Calculated properties

We ran SG4 on orthorhombic U4B3C5 (Pmm2, orthorhombic) (ε = +3.6% along [100], all other strain components zero) and found that its average DOS within approximately ±0.4 eV of the Fermi level is 1.281 states/eV per atom.
When InTlF6 (R-3) is calculated with DFT (PBEsol), the VRH shear modulus G is 15.99 GPa, the VRH Young's modulus is 36.38 GPa, the elastic tensor component C11 is 31.48 GPa, the elastic tensor component C12 is -3.74 GPa and the elastic tensor component C13 is 19.19 GPa.
We ran SevenNet-l3i5+D3(BJ) (machine-learned potential) on triclinic ordered Ag2Si0.25Ge0.75S3 (P1, triclinic) and found that its enthalpy of formation is -0.31 eV atom⁻¹.
We ran DFT-LDA on monoclinic Ga4N3F3 (Cm, monoclinic) (remark: doubtful: it includes the strain energy of another functional's geometry) and found that its enthalpy of formation is -1.31 eV atom⁻¹.
When Mg3CdHf4Ni6 (Pm) (on the lattice of Mg3CdHf4Pt6) is calculated with DFT (PBEsol) (remark: doubtful: the average over energy may be far from the value at the Fermi level itself, and can even change the other way), the average DOS within approximately ±0.4 eV of the Fermi level is 0.765 states/eV per atom.
When cubic CrMn3 (Pm-3m, cubic) is calculated with r2SCAN meta-GGA, the enthalpy of formation is 0.55 eV atom⁻¹.
We ran vdW-DF-C09 on Mg3SiO (Pm-3m) and found that its enthalpy of formation is -1.13 eV atom⁻¹.
We ran r2SCAN meta-GGA on cubic Sr2YFeO6 (Fm-3m, cubic) (remark: doubtful) and found that its hole effective mass (harmonic mean over directions) is 1.345 m_e.
When cubic Sc3GeN (Pm-3m, cubic) (at a pressure of 12 GPa) is calculated with HSE12, the atomic volume is 15.0 Å3/atom.
We ran rMS-RPBEl on tetragonal Ag4CoAl5 (P4/mmm, tetragonal) (remark: doubtful: it includes the strain energy of another functional's geometry) and found that its enthalpy of formation is -0.19 eV atom⁻¹.
We ran rev-vdW-DF2 on monoclinic NbHfPt2Te8 (C2/m, monoclinic) (remark: doubtful: it includes the strain energy of another functional's geometry) and found that its enthalpy of formation is -0.52 eV atom⁻¹.
We ran SevenNet-l3i5 (machine-learned potential) on Ba4Zn2PNAs2 (Pm) (-0.5% biaxial strain in the (001) plane) and found that its strain energy per atom is 0.224 meV per atom and its mean in-plane stress (negative in compression) is -0.239 GPa.
When MgIn2SiO6 (R-3) is calculated with r2SCAN meta-GGA, the hole effective mass (harmonic mean over directions) is 2.091 m_e, the VRH shear modulus G is 99.36 GPa, the VRH Young's modulus is 247.7 GPa, the elastic tensor component C11 is 345.7 GPa and the elastic tensor component C12 is 129.3 GPa.
When orthorhombic Y8AsPS4 (Amm2, orthorhombic) is calculated with vdW-DF-C09, the average DOS within approximately ±0.4 eV of the Fermi level is 0.583 states/eV per atom.
When monoclinic GeH2Cl2 (C2/m, monoclinic) is calculated with HSE06 hybrid DFT, the theoretical band gap is 3.60 eV.
When C2H6N4Se2 (P21/c) (at 4.5 GPa) is calculated with DFT-LDA, the m_e* is 1.83 m_e.
When rhombohedral Na3LuCl6 (R-3, rhombohedral) is calculated with PET-OMAD-S+D3(BJ) (machine-learned potential), the enthalpy of formation is -1.98 eV atom⁻¹.
When Ge2N2O (Cmc21) (+2.25% shear strain between [100] and [010]) is calculated with DFT-LDA, the m_e* is 0.32 m_e.
When rhombohedral AgLuTe2 (R-3m, rhombohedral) is calculated with HSE06 hybrid DFT, the mass density is 7.810 g/cc, the average nearest-neighbor distance is 3.052 Å, the cell length a is 4.330 Å, the unit-cell parameter c is 21.14 Å and the ⟨d_NN⟩ (Ag site, 6-fold coordination) is 3.070 Å. Experiment gives AgLuTe2 (trigonal, CuScS2 type, P3m1) a density of 8.06 g/cm³ (X-ray).
When trigonal VW3S3Se5 (P3m1, trigonal) is calculated with r²SCAN+D3(BJ), the mass density is 7.784 g/cc, the average nearest-neighbor distance is 2.466 Å, the cell length a is 3.251 Å, the unit-cell parameter c is 25.49 Å and the ⟨d_NN⟩ (V site, 6-fold coordination) is 2.467 Å.
We ran HSE06 hybrid DFT on cubic TaFe2 (Fd-3m, cubic) and found that its elastic tensor component C44 is 96.33 GPa, its max. atomic spin moment m_s is 3.098 Bohr magnetons, its polycrystalline Poisson's ratio ν (Hill average) is 0.270, its polycrystalline longitudinal elastic wave velocity v_l is 5.052 km s⁻¹, its v_t (polycrystal) is 2.837 km s⁻¹ and its elastic Debye temperature θ_D is 387.4 K.
When tetragonal Sc5Ag4Cd (P4/mmm, tetragonal) is calculated with r2SCAN meta-GGA, the mass density is 6.264 g/cc, the average nearest-neighbor distance is 2.962 Å, the cell length a is 3.437 Å, the unit-cell parameter c is 17.25 Å and the ⟨d_NN⟩ (Cd site, 14-fold coordination) is 3.237 Å.
We ran r2SCAN meta-GGA on tetragonal HfTiNbPb (P4mm, tetragonal) and found that its elastic tensor component C13 is 86.46 GPa, its elastic tensor component C33 is 172.6 GPa, its elastic tensor component C44 is 67.02 GPa, its polycrystalline Poisson's ratio ν (Hill average) is 0.308, its polycrystalline longitudinal elastic wave velocity v_l is 4.189 km s⁻¹ and its v_t (polycrystal) is 2.206 km s⁻¹.
We ran r2SCAN meta-GGA on TiRuSi (Pnma) (-1.5% biaxial strain in the (001) plane) and found that its cell length a is 6.030 Å, its lattice parameter b is 3.918 Å, its unit-cell parameter c is 7.248 Å, its mass density is 6.867 g/cc, its average nearest-neighbor distance is 2.480 Å and its minimum first-shell distance around Ru is 2.378 Å.